formula & space group & theory & remark & result \\
\hline
TiNb$_2$Mo$_3$ & Amm2, no. 38 & PET-MAD-S 1.6 (machine-learned potential) & - & arithmetic mean of the Voigt and Reuss shear moduli 51.97 GPa; aggregate Young's modulus Y (VRH) 140.0 GPa; ν (Hill average) 0.347; longitudinal sound speed in the polycrystalline material 5.057 km/s; transverse wave speed c$_T$ in a polycrystalline solid 2.446 km/s; Debye temperature from elastic constants 320.7 K \\
ScNiLiAl & Imm2 & PET-OMat-S (machine-learned potential) & - & arithmetic mean of the Voigt and Reuss shear moduli 37.83 GPa; aggregate Young's modulus Y (VRH) 98.85 GPa; ν (Hill average) 0.306; longitudinal sound speed in the polycrystalline material 5.923 km/s; transverse wave speed c$_T$ in a polycrystalline solid 3.129 km/s; Debye temperature from elastic constants 424.3 K \\
Be2Si2As3P & Pm & PBEsol & - & arithmetic mean of the Voigt and Reuss shear moduli 57.85 GPa; aggregate Young's modulus Y (VRH) 140.5 GPa; highest Γ-point phonon frequency of the simulation cell 595.3 cm^-1; E$_{mix}$ (ref. BeSiP$_2$ and BeSiAs$_2$, both Pmn21) 2.084 meV atom⁻¹; ν (Hill average) 0.214; longitudinal sound speed in the polycrystalline material 6.524 km/s \\
ordered CdSi$_{0.25}$Ge$_{0.75}$PAs & P1, no. 1 & SevenNet-l3i5 (machine-learned potential) & - & arithmetic mean of the Voigt and Reuss shear moduli 21.79 GPa; aggregate Young's modulus Y (VRH) 58.19 GPa; highest Γ-point phonon frequency of the simulation cell 416.0 cm^-1; E$_{mix}$ (ref. CdSiPAs and CdGePAs, both Cc) -1.207 meV atom⁻¹; ν (Hill average) 0.335; longitudinal sound speed in the polycrystalline material 4.298 km/s \\
Ba3Cu2O6 & I4/mmm & MACE-MPA-0 (machine-learned potential) & - & arithmetic mean of the Voigt and Reuss shear moduli 39.98 GPa; aggregate Young's modulus Y (VRH) 103.9 GPa; C11 136.5 GPa; C12 70.11 GPa; C13 56.29 GPa; C33 140.2 GPa \\
LaGa4Al & Cmcm & SevenNet-0 (machine-learned potential) & - & arithmetic mean of the Voigt and Reuss shear moduli 13.83 GPa; aggregate Young's modulus Y (VRH) 38.50 GPa; ν (Hill average) 0.392; longitudinal sound speed in the polycrystalline material 3.592 km/s; transverse wave speed c$_T$ in a polycrystalline solid 1.514 km/s; Debye temperature from elastic constants 186.5 K \\
FrMnBr3 & P63/mmc & PBEsol & not the ground state & arithmetic mean of the Voigt and Reuss shear moduli 6.91 GPa; aggregate Young's modulus Y (VRH) 17.93 GPa; C11 26.02 GPa; C12 9.34 GPa; C13 5.87 GPa; C33 40.40 GPa \\
Ni5Hg & Cmmm & r2SCAN & doubtful & arithmetic mean of the Voigt and Reuss shear moduli 70.82 GPa; aggregate Young's modulus Y (VRH) 188.2 GPa; ν (Hill average) 0.329; longitudinal sound speed in the polycrystalline material 4.942 km/s; transverse wave speed c$_T$ in a polycrystalline solid 2.498 km/s; Debye temperature from elastic constants 363.7 K \\
ordered CsNa$_{0.5}$Li$_{0.5}$Te & P$\bar{4}$m2, no. 115 & PET-OMat-S+D3(BJ) (machine-learned potential) & - & arithmetic mean of the Voigt and Reuss shear moduli 8.19 GPa; aggregate Young's modulus Y (VRH) 21.20 GPa; C11 30.08 GPa; C12 9.94 GPa; C13 12.26 GPa; C33 26.31 GPa \\
YSc$_4$Pd$_5$ & P4/mmm, no. 123 & PET-OMAD-S (machine-learned potential) & - & arithmetic mean of the Voigt and Reuss shear moduli 35.35 GPa; aggregate Young's modulus Y (VRH) 95.59 GPa; C11 141.2 GPa; C12 90.72 GPa; C13 88.95 GPa; C33 150.6 GPa \\
PdFeTe$_2$ & P$\bar{3}$m1, no. 164 & PET-OMat-S (machine-learned potential) & - & arithmetic mean of the Voigt and Reuss shear moduli 32.13 GPa; aggregate Young's modulus Y (VRH) 88.00 GPa; C11 158.7 GPa; C12 88.94 GPa; C13 86.15 GPa; C33 170.5 GPa \\
ordered Ga$_{0.25}$Al$_{0.75}$As$_{0.5}$Sb$_{0.25}$P$_{0.25}$ & Pm, no. 6 & PBEsol & - & arithmetic mean of the Voigt and Reuss shear moduli 38.40 GPa; aggregate Young's modulus Y (VRH) 97.16 GPa; highest Γ-point phonon frequency of the simulation cell 405.9 cm^-1; E$_{mix}$ (ref. GaAl$_3$As$_2$Sb$_2$ and GaAl$_3$As$_2$P$_2$, both Pm) 25.57 meV atom⁻¹; ν (Hill average) 0.265; empirical Vickers hardness estimate 5.798 GPa \\